1. tetragonal niobium digermanide (NbGe₂) (I4/mmm): PBEsol+DMFT largest long-lived d-shell local moment in the paramagnetic state 0.082 μB, largest instantaneous d-shell magnetic moment 1.732 μB, m*/m_band 1.073